molybdenum trioxide (100)/cadmium telluride (110) heterojunction by r2SCAN+rVV10 with HSE06 band edges → valence offset (film less substrate) -3.24 eV, conduction offset (film less substrate) -1.33 eV